C in Fd-3m, Ge on C's site at the 30° Shockley partial, Burgers vector 1/6⟨112⟩, line along ⟨110⟩, glide plane (111), core structure: glide set, with its core atoms paired along the line, one defect per 10.1 Å of line by HSE06 on r2SCAN geometries (remark: the same calculation in r2SCAN missed its lab check in Si) -> binding energy to the dislocation in charge state 0 (positive = attractive) 2.14 eV
polar orthorhombic (Pca21) HfO2 with Mg on 6.25% of the cation sites and compensating vacancies on 3.12% of the O sites, (001) film at -2% biaxial strain, one quasi-random Hf30Mg2O62 cell by r2SCAN+rVV10 (remark: not checked against measurements) -> lattice parameter a 5.100 Å, lattice parameter b 4.923 Å, c-axis length 5.124 Å
pristine rutile TiO₂(110), C atom (in C2H5; bonded to 2 H and C, and to Ti of the surface) of the adsorbed product of the step ZnEt2 → ZnEt* + Et*, adsorbed at a surface density of 0.87 × 10¹⁴ per cm² by HSE06 ΔSCF on r2SCAN+rVV10 geometries (remark: not checked against measurements; the product may have lower forms) -> C 1s CLS referenced to C bonded to 3 H and C in the free ZnEt2 molecule -1.53 eV
4H-SiC, Be replacing C (Be_C), 4H polytype, charge +1, spin 3/2, on the quasi-cubic site of C, about C3v symmetry, nucleus: Be with 4 Si at 2.10 to 2.11 Å, part of the defect and with the most spin by DFT-HSE06 (remark: this charge is never the stable one) -> smallest-magnitude principal ⁹Be hyperfine value -6.42 MHz, ⁹Be hyperfine tensor principal value intermediate in absolute size -6.42 MHz, largest-magnitude principal ⁹Be hyperfine value -6.69 MHz
GaN (gallium nitride), F–In complex (F_N–In_Ga), charge +1, spin 1/2, about Cs symmetry, nucleus: Ga with 4 N at 1.93 to 1.95 Å, 3.26 Å from the atom with the most spin, mean of 2 alike by DFT-HSE06 (remark: this charge is never the stable one; the isotropic part lacks core polarization) -> principal value of A(⁶⁹Ga) closest to zero 30.0 MHz, intermediate-magnitude principal value of the ⁶⁹Ga hyperfine tensor 30.6 MHz, ⁶⁹Ga A-tensor eigenvalue of largest magnitude 36.7 MHz
Pt-Al compound PtAl₂ in Fm3̄m, interstitial P (Pᵢ), kick-out configuration with P on the Pt site, in equilibrium with 1 bar P2, provided no compound precipitates by RPBE on rescaled r2SCAN geometries (remark: not checked against measurements; the lowest interstitial has a host atom off its site, which may take a high barrier to reach; in the undisturbed crystal it would dissolve less, bind to vacancies much more strongly and perhaps move faster; beyond the dilute limit, so only a formal value) -> log10 of the phosphorus solubility (atoms per host atom) at 100 °C 2.1, log10 of the phosphorus solubility (atoms per host atom) at 400 °C -0.6, log10 of the phosphorus solubility (atoms per host atom) at 800 °C -1.8
amorphous indium-gallium oxide (1:2 In:Ga), Ga atom (bonded to 4 O; 2.91 Å from the defect) at an O vacancy (charge 0; the missing O was bonded to 2 In and 1 Ga; nearest metals Ga at 1.4 Å, In at 2.1 Å, In at 2.5 Å, Ga at 2.9 Å and Ga at 3.3 Å) by HSE06 on r2SCAN geometries (remark: such values missed their lab check; a learned potential made the glass) -> NQCC C_Q for Ga-71 -8.1 MHz
the aqueous cleavage of the Zn-O bond of Zn(OH)(H2O)2-OZn(OH)(H2O)2 (a cluster model of an oxide of In, Ga, Zn or Sn, such as IGZO or ITO) by HF, 3 further explicit waters, etchant at 1 mol/L, an alternative to the lowest path found, a path on which the metal first binds the new group by r2SCAN-D4/SMD//B3LYP-D4 (remark: this method missed its lab check; the metal has fewer neighbors than in many solids, so may react far more easily than its film; the metal may hold too few waters; ωB97M-V's barriers on metals are below measured ones; forms with a further bridge, which can be much lower, were left out) -> Gibbs free energy barrier at 25 °C (largest rise from the reactants or any preceding minimum) 22.3 kJ/mol
Ni-Al compound Ni₂Al₃ in P3̄m1, vacancy-mediated Sb diffusion, from substitutional Sb on the Ni sublattice plus an Ni vacancy, the most stable pair having Sb on an Al site by DFT-r2SCAN -> μ(Sb) at the transition state 0 Bohr magnetons, relaxation volume ΔV_rel at the transition state 17.9 Å3, shortest Sb–Ni separation in the transition-state geometry 2.64 Å, shortest Sb–Al separation in the transition-state geometry 2.79 Å
gaseous Mo(CH3O)Br3 by PBE0-D3(BJ)//ωB97X-D3(BJ) (remark: the singlet is spin-contaminated, so the true gap may be twice this) -> ΔE(triplet → singlet) 33.6 kJ/mol
monoclinic ZrO2 in P21/c, Ca on Zr's site next to Si on Zr's site, charge -1, spin 1/2, about C1 symmetry, nucleus: Zr with 7 O at 2.07 to 2.26 Å, 2.26 Å from the atom with the most spin by PBEsol on HSE06 geometries (remark: this charge is never the stable one; the isotropic part is numerically unsure by about 3 MHz; the isotropic part lacks core polarization) -> ⁹¹Zr isotropic hyperfine coupling constant 9.21 MHz
short-circuited TiN(111)/Pca2_1-ZrO₂(001)/TiN(111) heterostructure with each electrode terminated by its Ti plane, 8 cation planes thick, rock-salt TiN strained to fit the film, abrupt single-domain model, polarization counted from cubic fluorite, with 1/2 O removed and 1/2 F added for each outermost cation at its top interface, polarized away from the top interface by LDA on r2SCAN+rVV10 geometries (remark: not checked against measurements; a band edge is near the Fermi level in r2SCAN+rVV10, so carriers may spill into the film) -> out-of-plane electric field in the film (negative when opposite to the polarization) -2.0 MV/cm
the gas-phase silylation NbBr5 + SiH2Cl2 → Nb(SiHCl2)Br4 + HBr by transition-state theory with Eckart tunneling on ωB97M-V//ωB97X-D3(BJ) (remark: not checked against measurements) -> log10 of the fraction of collisions leading to reaction at 100 °C (high-pressure limit) -22.6, log10 of the fraction of collisions leading to reaction at 200 °C (high-pressure limit) -19.0, log10 of the fraction of collisions leading to reaction at 300 °C (high-pressure limit) -16.7, log10 of the fraction of collisions leading to reaction at 400 °C (high-pressure limit) -15.0
TS2, oxidation of Si-Sn by H₂O₂ in water, cluster SiH₂(OH)-SnH₃ (model of SiGeSn), 3 further explicit waters, etchant at 1 mol/L, multistep oxidation; at this point: 2 H transfers by B3LYP-D4/C-PCM -> length of the Si–Sn bond to the leaving group 2.629 Å, magnitude of the imaginary wavenumber 460 cm⁻¹
gaseous W(CO)4(NMe3)⁻, doublet, anion of: tetracarbonyl(trimethylamine)tungsten by ωB97X-D3(BJ) -> highest CO ligand spin population (Hirshfeld) 0.29, Hirshfeld group spin population of N(CH3)3 0.08
an interstitial N2 molecule in amorphous In-Zn oxide (In:Zn = 1:2), mean over sites beside voids by HISS + transition-state theory with r2SCAN prefactors (remark: a learned potential made the glass; not checked against measurements; a lower hop is often missed; one hop doesn't show how mobile it is) -> log10 of the lowest-energy-barrier N₂ hop rate per second at 100 °C (charge 0) -10.7, log10 of the lowest-energy-barrier N₂ hop rate per second at 250 °C (charge 0) -3.9, log10 of the lowest-energy-barrier N₂ hop rate per second at 400 °C (charge 0) -0.1
fivefold site on the (011̄2) surface of FeF₃, reaction Fe* + F* + Sn(acac)2(g) → Fe(acac)* + SnF(acac)(g) at a top Fe atom (originally bonded to 5 F), 1.33 nm² surface cell by RPBE//r2SCAN+rVV10 (remark: not checked against measurements) -> ligand-uptake reaction energy -0.43 eV
Pt in Fm3̄m, Be substituting for Pt at an intrinsic stacking fault (ISF) on (111) by DFT-r2SCAN (remark: this method missed its lab check; a lower structure may be missing) -> change in fault energy per 1% of sites, estimated for a dilute random solid solution -2.4 mJ/m²
clean RuAl(110) surface, ordered monolayer of the thiol C11H24S (R-SH → RS* + ½ H2, R = undecyl), packing density 3.19 molecules/nm², 2 per supercell by optB88-vdW on rev-vdW-DF2 geometries (remark: not checked against measurements; r2SCAN+rVV10's magnetism here may be an artefact) -> grafting energy per molecule from the vapour onto the ungrafted surface (favourable when negative) -3.23 eV
W in Pm-3n, S trapped at a vacancy, the lowest of the inequivalent W sites, S next to 8 W, including the vacancy's formation, S taken from H2S with release of H2 by PBEsol on rescaled r2SCAN geometries (remark: not checked against measurements) -> energy of solution ΔE_sol (ZPE not included) 1.85 eV, solution energy E_sol with r²SCAN ZPE 1.77 eV
the gas-phase protolysis Hf(N(CH3)2)4 + CH3CH(CH3)OH → Hf(CH3CH(CH3)O)(N(CH3)2)3 + HN(CH3)2 by ωB97X-D3(BJ) -> ΔS‡ (298 K, 1 bar, singlet path, vs. separated reactants) -202.7 J/(mol K), zero-point energy correction to the activation enthalpy from separated reactants (singlet pathway) -0.9 kJ/mol
cubic Y₂O₃, Ca–Si complex (Ca_Y–Si_Y), ground-state configuration in each charge state by DFT-HSE06 (remark: not checked against measurements) -> lowest eigenvalue of the elastic dipole tensor in charge state 0 (positive for lattice expansion) -11.8 eV, P2 (q = 0), elastic dipole tensor eigenvalue with P1 ≤ P2 ≤ P3 (positive for expansion) -8.7 eV, elastic dipole tensor, max. principal value (q = 0, > 0 for expansion) -6.2 eV
clean GaAs(001)-c(4×4)β, strained by +3.0% in its plane, neutral In atom on Ga's site, 1.35 nm² surface cell by ωB97M-V//r2SCAN+rVV10 (remark: r2SCAN+rVV10 missed its lab check) -> E_seg (atomic layer 9 → 3, negative = favorable) -0.27 eV, segregation energy from the ninth to the fifth atomic layer (negative if favorable) -0.06 eV, segregation energy from the ninth to the seventh atomic layer (negative if favorable) -0.06 eV
amorphous gallium-zinc oxide (1:1 Ga:Zn), Ga atom (bonded to 4 O; 3.00 Å from the defect) at an O vacancy holding two H (charge 0; as two H on metals; the missing O was bonded to 2 Ga and 1 Zn; nearest metals Ga at 1.8 Å, Ga at 2.1 Å, Zn at 2.1 Å, Ga at 3.5 Å and Zn at 3.7 Å) by LAK on r2SCAN geometries (remark: such values missed their lab check; a learned potential made the glass) -> NQCC C_Q for Ga-71 8.7 MHz
PdSi in Pnma, off-center Cl on Pd's site by r2SCAN + defect scattering theory (remark: not checked against measurements; only metastable, as the same atoms are lower as a pair) -> orientationally averaged specific residual resistivity (dilute limit) 37.9 μΩ cm per at.%, specific residual resistivity along the a axis (dilute limit) 32.4 μΩ cm per at.%
amorphous InGaZnO_x (In/Ga/Zn molar ratio 1/2/1), O atom (neighbours Ga at 1.75 Å (which has 3 O), Zn at 1.98 Å (4 O), In at 2.25 Å (6 O); 3.41 Å from the defect) at an O vacancy (charge +2; the missing O was bonded to 2 In and 1 Ga; nearest metals Ga at 2.4 Å, In at 2.4 Å, In at 2.4 Å, Zn at 3.0 Å and In at 3.6 Å) by r2SCAN with half a core hole (remark: such values missed their lab check; a learned potential made the glass) -> O K-edge XAS onset shift vs. the same atom in the defect-free structure -1.58 eV, centre-of-gravity shift of the O K-edge absorption spectrum with respect to the same atom in the defect-free cell -0.03 eV
HfO₂/Ge(001) stack, O atom (bonded to 1 P at 1.69 Å, 1 Ge at 1.93 Å and 1 Hf at 2.30 Å; bonded to the added P; 0.1 Å into the amorphous HfO2 from the interface) at a Ge dangling bond (backed by two Ge and one O) with P in place of the Ge (charge 0; 0.3 Å into the Ge from the interface) in a stack by DFT-HSE06 (remark: one small model of the interface; includes a wider rearrangement of the stack) -> IAO-derived net atomic charge q(O) in the ground state -0.77 e
Si(100)-(2×1) with the dangling bond of each dimer atom saturated by H, band of the bend of SiH bonded to three Si (4 modes per cell) at the reacting site after the step Si-H* + Hf(NEt2)4 → Si-Hf(NEt2)3* + HNEt2, cell area 1.2 nm² by rev-vdW-DF2 (remark: the product may have lower forms) -> intensity-weighted ⟨ν̃_harm⟩ 616 cm⁻¹
clean Si₀.₅Ge₀.₅(100) p(2x2) slab with tilted dimers, one impact of a neutral 50 eV Ar atom, incident at 90° to the surface plane, undeflected path 0.68 Å from Ge and 1.25 Å from Si, respectively 4.4 and 5.8 Å beneath the highest host atom, depth positive below that atom, target temperature 0 K by r2SCAN molecular dynamics (remark: one trajectory, not a mean) -> potential energy gained by the system at time 0.8 fs -0.04 eV, potential energy gained by the system at time 5 fs 0.01 eV, potential energy gained by the system at time 9.2 fs 0.29 eV, potential energy gained by the system at time 13.4 fs 1.14 eV, potential energy gained by the system at time 17.7 fs 2.83 eV, potential energy gained by the system at time 22 fs 4.68 eV
C grain boundary diffusion along the Σ9 (114)[11̄0] symmetric tilt boundary in fcc Cu by RPBE (remark: the same calculation in r2SCAN missed its lab check) -> energy penalty for substitutional occupancy by C relative to its most stable state there 0.68 eV, energy of the C interstitial relative to the lowest-energy C configuration there 0.00 eV
reaction MoH2Cp2* → MoH2(Cp)* + (Cp)* on Mo/Si-terminated tetragonal MoSi2(110) by harmonic transition-state theory on optB88-vdW//rev-vdW-DF2 (remark: the same calculation in rev-vdW-DF2 missed its lab check on barriers) -> log10 of the forward rate constant in s⁻¹ at 200 °C 9.7, log10 of the forward rate constant in s⁻¹ at 300 °C 10.3, log10 of the forward rate constant in s⁻¹ at 400 °C 10.7, log10(k_rev/s⁻¹) at 300 °C, per site at unit coverages 10.7, log10 γ at 300 °C, γ = reaction probability per gas-surface collision 0.0
dangling bond on an As atom bonded to two Ga atoms and one In atom close to the In₀.₅Ga₀.₅As(110)/Al₂O₃ interface, 1.0 Å into the In0.5Ga0.5As from interface 1, the upper (110) face of In0.5Ga0.5As against Al2O3, total charge 0, reaction: among the atoms of As• + HCl, a step that breaks As-Ga, Al-O, Al-O, Al-O, Al-Cl and O-H and forms As-Cl, Ga-O, Al-O, Al-H, O-Al, Al-O and Al-H by HISS (remark: one path at one site in one model; a more direct path may be much lower; may include a change elsewhere in the stack; not checked against measurements) -> ΔETS vs. DB⁰ + HCl(g) 2.03 eV